Task: estimate the PBEsol result for I4Li2Pb in Imma.
Answer: bulk modulus 21 GPa